First-principles data

- hydroxylated α-cristobalite SiO2(101) (single silanols, 4.9 OH/nm²), band of the O-H stretch of weakly hydrogen-bonded OH bonded to Si (the higher in wavenumber of 2 such; 2 modes per cell) at the reacting site before the step O-H* + HfCp(NMe2)3 → O-Hf(NMe2)3* + CpH, A_cell = 1.6 nm²: DFT-PBEsol (remark: such values missed their lab check in r2SCAN+rVV10) harmonic freq. (intensity-weighted avg.) 3588 cm^-1
- a single W adatom at an A step (with a square microfacet) of Re(0001): transition-state theory on PBEsol with r2SCAN+rVV10's prefactor (remark: the same calculation in r2SCAN+rVV10 missed its lab check on barriers; the prefactor is assumed, and may be tenfold off) push-out rate per path for descending the step at 25 °C 7.6 s⁻¹, push-out rate per path for descending the step at 100 °C 1600 s⁻¹, push-out rate per path for descending the step at 250 °C 680000 s⁻¹, push-out rate per path for descending the step at 400 °C 2e+07 s⁻¹
- [Mn(SO4)(H2O)5]+ in aqueous media, octahedral, quintet, ligand bound by 1 sulfuryl O; ligand, in any protonation state: sulfate: B3LYP-D4/C-PCM with no outer waters highest normal-mode frequency (harmonic) 3822 cm^-1
- F⁻-induced Si–Ge bond scission in the SiGe model cluster Si(OH)2F-GeH3 in water, microsolvated by 3 extra waters, 1 mol/L etchant, associative route: ωB97M-V/C-PCM//B3LYP-D4 (remark: this method missed its lab check; ωB97M-V's barriers for Ge and SiGe are far above those from measured etch rates) ΔG‡ at 25 °C (maximum rise in G from the reactants or any prior minimum) 24.2 kJ mol⁻¹, log₁₀(k_TST/s⁻¹) per bond (25 °C, [etchant] = 1 M) 8.5
- an extra Rh atom in amorphous Si2N2O, mean over cells' lowest sites: DD-PBE0 on r2SCAN geometries (remark: not checked against measurements; a learned potential made the glass; the guest binds to a flaw of the glass in some cells; inside a band) triple donor level (+2/+3) above Ev -0.14 eV
- Hf0.5Zr0.5O2/SiO2 on a (001)-oriented silicon substrate, Si atom (bonded to 3 O at 1.66 to 1.69 Å and 1 Zr at 3.09 Å; 1.4 Å from the defect's centre; 0.2 Å into the amorphous SiO2 from the SiO2/Hf0.5Zr0.5O2 interface nearest the channel's lower face) at an O vacancy (charge 0; 0.9 Å into the amorphous Hf0.5Zr0.5O2 from the SiO2/Hf0.5Zr0.5O2 interface nearest the channel's lower face) in a stack: PBEsol ΔSCF on HSE06 geometries (remark: atoms' shifts narrowly missed their lab check; one small model of the interface; a final state kept from drawing electrons into an empty level; the frozen core made Si's shifts 12% too large in test molecules; includes this model's interface dipole) Si 2p binding energy shift with respect to the average in the interior of defect-free silicon 2.09 eV, initial-state contribution to the Si 2p core-level shift relative to the mean line position inside the defect-free Si 0.97 eV, Si 2p final-state shift, referenced to the mean peak position in the interior of the pristine Si 1.12 eV
- a-InZnO (In:Zn = 5:1), O atom (neighbours Zn at 1.98 Å (which has 4 O), In at 2.13 Å (4 O), In at 2.14 Å (6 O), In at 2.23 Å (6 O)), undefected host, quenched structure no. 4, broadening width 1 eV, energies corrected to reproduce the experimental peak in ZnO: r2SCAN with a full core hole (remark: such values missed their lab check; a learned potential made the glass) oxygen K-edge photoabsorption onset (defined by σ reaching 0.25 Mb) 532.10 eV, E_centroid (O K-edge XAS, 528–548 eV) 538.00 eV, energy position E_max of the only O K-edge XAS maximum 534.5 eV
- adsorbate-free Co(0001), surface Co atom (bonded to H and 9 Co, and to C of the adsorbate; level with the adsorbate-free surface's top heavy atom; one of 2 alike) beside intact adsorbed (benzene)(1,3-cyclohexadiene)ruthenium, θ = 1.19 nm⁻²: r2SCAN on r2SCAN+rVV10 geometries (remark: partly dissociated, with a bond stretched by over 18%) ground-state Bader charge of Co 0.07 e, final-state Bader charge of Co, including the core-hole charge -0.04 e, ground-state spin moment localized on Co 1.72 μB, local spin magnetic moment on Co in the core-hole state 0.45 μB
- a-InGaZnO4 at a low density of 4.75 g/cm³, O atom (of those within 4 Å) whose 1s level changes most at an O vacancy (charge +2): HSE06 on r2SCAN geometries (remark: such values missed their lab check; a learned potential made the glass; some sites aren't minima in HSE06; some sites include a lasting rearrangement of the glass) average absolute ¹⁷O quadrupole coupling constant C_Q for the 6 sites where O is bonded to 1 In and 2 Ga 5.27 MHz
- HfO2, tetragonal, S.G. P42/nmc, cation sites 3.12% Si and 3.12% Ce, relaxed lattice parameters and positions (zero stress), one Hf30SiCeO64 SQS, no configurational averaging: r2SCAN+rVV10 (remark: the tetragonal cell is distorted, and is tetragonal only on average) effective coordination of Si atoms 4.0, mean bond length around Si 1.663 Å, effective coordination of Hf atoms 6.6, mean bond length around Hf 2.129 Å, effective coordination of Ce atoms 7.5, mean bond length around Ce 2.300 Å
- zirconium mononitride (Fm-3m, no. 225), S in an interstitial position, most stable site, S replaces N and kicks it off its lattice site, S bonded to 6 Zr, displaced N off-lattice, S referenced to S2 gas: r2SCAN+rVV10 on rescaled r2SCAN geometries (remark: not checked against measurements; the lowest interstitial has a host atom off its site, which may take a high barrier to reach; in the undisturbed crystal it would dissolve less, bind to vacancies much more strongly and perhaps move faster; the small cell strains the interstitial, raising its energy) solution energy without ZPE correction 4.32 eV, solution energy including r2SCAN zero-point energy 4.37 eV
- bixbyite yttrium(III) oxide, N–N defect pair (N_O–N_O), charge +2, C2 symmetry, atom: one of the defect's two N, with 1 N and 3 Y as neighbours: DFT-r2SCAN ωE (stiffest axis, all other atoms clamped) 1029 cm^-1, middle principal Einstein frequency of the atom with the rest of the lattice held fixed 393 cm^-1, Einstein-oscillator wavenumber ν̃_E for one atom vibrating along its axis of smallest force constant in an otherwise rigid lattice 239 cm^-1